Calculated properties

Formula	Space group	Case	Theory	Remark	Result
cubic AlAs	-	Sb-for-As substitution (SbAs), defect charge q = 0, n_def = 1 × 10^20 cm^-3, T = 300 K, RTA solution	PBEsol (partly with r²SCAN force constants) + T-matrix and Boltzmann transport	the same calculation in r2SCAN missed its lab check	frequency below which phonons carry 50% of the heat 1.6 THz; MFP below which phonons contribute 50% of the lattice thermal conductivity 300 nm
HfZrO4	P-1	interstitial Ta, an ordered alloy	r²SCAN	-	tantalum Bader net charge at a total defect charge of +5 2.84 e; tantalum Bader net charge at a total defect charge of +4 2.58 e; tantalum Bader net charge at a total defect charge of +2 1.97 e; tantalum Bader net charge at a total defect charge of +1 1.69 e
Sb-doped 4H-SiC (P6₃mc, 1.0×10²¹ cm⁻³, 2.08% of C sites substituted)	-	periodic array of neutral dopants, site beside 4 Si (hexagonal), at the undoped r2SCAN lattice, site symmetry 3m	r²SCAN	not checked against measurements; another form is close in energy, and other methods may prefer it	average first-shell distance around antimony 2.320 Å; shortest distance from Sb to an atom in its first coordination shell 2.318 Å; d_max(Sb–NN) 2.324 Å; off-centre displacement of antimony 0.01 Å; mean NN distance d_NN of the replaced atom (undoped host) 1.886 Å; average linear lattice strain if the cell were allowed to relax 0.771 %
wurtzite-structure Ga0.75Sc0.25N with 16.7% of its cation sites occupied by B	-	0 GPa, Ga28Sc12B8N48 quasirandom supercell, single configuration, one polar domain	r²SCAN	the same calculation in r2SCAN+rVV10 missed its lab check	piezoelectric coefficient d33 8.5 pm/V; piezoelectric coefficient d31 -3.6 pm/V; piezoelectric coefficient d15 -2.1 pm/V; d33,f of a substrate-clamped film along the c axis 5.24 pm/V
wurtzite-structure AlN with 25% of its cation sites occupied by Nd	-	0 GPa, Al36Nd12N48 quasirandom supercell, single configuration, one polar domain	LDA	not checked against measurements	elastic modulus C11 258 GPa; elastic modulus C12 125 GPa; elastic modulus C13 111 GPa; elastic modulus C33 270 GPa; elastic modulus C44 69 GPa
the gas-phase dissociation GaCl2(OSiMe3)⁺ → GaCl2 + OSiMe3⁺ (rearranged)	-	-	ωB97M-V//ωB97X-D3(BJ)	not checked against measurements	dissociation energy at 0 K 1.05 eV
HfO2 (hafnium oxide)	P2_1/c	monoclinic baddeleyite phase, a < b < c, β = 100°, sheared on the (110) plane in the [001] direction, other stresses relaxed to zero	r²SCAN	-	true stress in shear at 1.4% strain 1.31 GPa; true stress in shear at 3.5% strain 3.26 GPa; true stress in shear at 7% strain 6.46 GPa; true stress in shear at 10.5% strain 9.44 GPa; true stress in shear at 12.2% strain 10.6 GPa; true stress in shear at 13.1% strain 11.0 GPa
gas-phase dissociative electron attachment e⁻ + V(OiPr) → V + OiPr⁻	-	-	ωB97M-V//ωB97X-D3(BJ)	not checked against measurements; a ground state's spin is unsure	E_th (thermochemical, 0 K) 2.05 eV
gas-phase ion-pair formation e⁻ + AlHMeCl → AlMeCl⁺ + H⁻ + e⁻	-	-	r²SCAN-D4//ωB97X-D3(BJ)	not checked against measurements	E_th (thermochemical, 0 K) 9.78 eV
(101) face of alpha-cristobalite SiO2 carrying 4.9 hydroxyls per square nanometre as single silanols	-	C atom (in C8H23HfN4; bonded to 3 H and C; one of 2 alike) of the adsorbed product of the step O-Hf(NEtMe)3* + Me2NNH2 → O-Hf(NEtMe)2(NHNMe2)* + HNEtMe (earlier: Hf(NEtMe)4 binds at O-H and loses NEtMe as HNEtMe), surface coverage 0.61 nm⁻²	r²SCAN ΔSCF on r²SCAN+rVV10 geometries	its lab check passed, but had no case like this; the product may have lower forms	BE(C 1s) relative to E_vac of the surface prior to adsorption (single-line experimental calibration) 289.67 eV
bare Ru(0001) surface	-	Hf(NO3)4 adsorbed on a full inhibitor layer of acetic acid (bound by AcOH → C2H3O2* + ½ H2; 7.6 per nm²), A = 1.57 nm² per cell	r²SCAN+rVV10	the adsorbed precursor is ionized, so this holds only at about one per cell	minimum interatomic distance between O of the adsorbed molecule and H of the inhibitor layer 2.40 Å; height of the precursor Hf atom above the topmost heavy atom of the undisturbed layer 4.1 Å; Bader charge of the adsorbate -0.44 e
near-interface V_O in a Hf0.5Zr0.5O2/SiO2/Si(001) heterostructure	-	0.9 Å into the amorphous Hf0.5Zr0.5O2 from interface 3, the second interface of SiO2 with Hf0.5Zr0.5O2, at a site bonded to 1 Si + 2 Zr	HISS	one site in one model; includes a wider rearrangement of the stack; not converged with the cell's size; a lower structure may be missing; the same calculation in HSE06 missed its lab check	effective correlation energy U for defect charge q = +1 -1.88 eV
gas-phase reaction Te(SiMe3)2 + HF → Te(SiMe3)F + SiHMe3	-	-	ωB97M(2)//PBE0-D3(BJ)	not checked against measurements	ΔH_rxn at 298 K 124.6 kJ/mol
InGaZnO4 quenched into the amorphous state at 270 K ps⁻¹	-	O atom (bonded to 1 Ga and 3 Zn at 1.87 to 2.15 Å), quenched, defect-free, sample ID 4	LAK on r²SCAN geometries	such values missed their lab check; a learned potential made the glass	NQCC C_Q for ¹⁷O -2.67 MHz
a-InGaZnO (In:Ga:Zn = 4:1:1)	-	O atom (bonded to 3 In and 1 Ga; 2.73 Å from the defect) at an O vacancy (charge +2; the missing O was bonded to 2 In, 1 Ga and 1 Zn; nearest metals Ga at 2.3 Å, In at 2.3 Å, In at 2.5 Å, Zn at 2.7 Å and In at 3.6 Å)	HSE06 on r²SCAN geometries	such values missed their lab check; a learned potential made the glass; includes a lasting rearrangement of the glass	NQCC C_Q for ¹⁷O 2.71 MHz
non-crystalline SiO2 with 1 mol of OH per 6 mol of Si (simulation cell Si36O75H6)	-	one NH3 molecule, energetically preferred site in one glass model, centered 2.26 Å from the nearest atom of the unperturbed network, closest approach N–H at 1.55 Å	r²SCAN on r²SCAN+rVV10 geometries	not checked against measurements; the glass is a bond-switching model	solution energy (relative to the free gas, negative if bound) -0.69 eV
reaction Ir(hfac)* → Ir* + hfac* on Ir(111)	-	hfac: hexafluoroacetylacetonate	RPBE//rev-vdW-DF2	this method puts whole depositions too far uphill	energy change of the surface reaction, each species adsorbed on its own 1.91 eV
β-Si3N4(0001) surface with 6.0 NH2/nm² and 6.0 NH/nm²	-	reaction N-H* + Ru(EtCp)(dmpd) → N-Ru(EtCp)* + Hdmpd (first ligand exchange; dmpd = 2,4-dimethylpentadienyl), A = 1.50 nm² per surface cell	RPBE//r²SCAN+rVV10	not checked against measurements	adsorption energy before reaction (negative if bound) 0.30 eV; energy of reaction between isolated reactants and isolated products 1.54 eV; best-site reaction energy including product desorption, from separated reactants to separated products (best of the sites found) 1.40 eV; ΔE_rxn from the separated reactants to the adsorbed products, prior to desorption 2.68 eV; desorption energy of the gas-phase product -1.14 eV
2H-MoTe2	P63/mmc	Sn on Te's site	HSE06	-	shortest Sn–Mo bond length, q = 0 2.71 Å; Sn displacement from the ideal lattice site, charge state 0 0.30 Å; shortest Sn–Mo bond length, q = -1 2.74 Å; Sn displacement from the ideal lattice site, charge state -1 0.03 Å
gaseous TeO(OH)⁺	-	singlet, cation of: hydroxooxotellurium	ωB97X-D3(BJ)	-	zero-point vibrational energy (ZPVE) 0.443 eV
a-InGaZnO (In:Ga:Zn = 2:1:2)	-	O atom (bonded to 1 In, 1 Ga and 1 Zn; 3.44 Å from the defect) at an O vacancy holding one H (charge +1; as H on metal; the missing O was bonded to 2 In and 2 Zn; nearest metals In at 2.1 Å, In at 2.3 Å, Zn at 2.5 Å, Zn at 3.1 Å and In at 3.7 Å)	LAK on r²SCAN geometries	such values missed their lab check; a learned potential made the glass	NQCC C_Q for ¹⁷O 3.86 MHz
gaseous ZrCp⁻	-	triplet, anion of: (cyclopentadienyl)zirconium	ωB97X-D3(BJ)	-	Zr Hirshfeld charge -0.47 e; Hirshfeld (stockholder) charge of coordinated cyclopentadienyl -0.53 e; Hirshfeld spin population on the Zr atom 1.53; Hirshfeld spin on Cp 0.47
H-transfer step from adsorbed CH3CH(CH2)OH to the Rh(111) surface, CH3CH(CH2)OH* → CH3C(CH2)OH* + H*	-	-	rev-vdW-DF2	-	length of the breaking C-H bond in the transition state 1.44 Å; ν_imag of the transition state (magnitude, slab frozen) 620 cm⁻¹; total net Bader charge of the adsorbed species in the TS geometry -0.05 e; ΔE_ZPE‡ for the forward reaction -0.23 eV
wurtzite-structure AlN with 25% of its cation sites occupied by Sc	-	(0001) epitaxial film, biaxial strain of +3%, alloy modelled by one Al36Sc12N48 SQS, spatially uniform P reversal passing through hexagonal BN-like layers	r²SCAN+rVV10	this method missed its lab check; real films switch at far lower fields	intrinsic coercive field from max. dE/dP along the path, forward switching 13.3 MV/cm; intrinsic coercive field from the maximum slope of the switching path, backward 12.8 MV/cm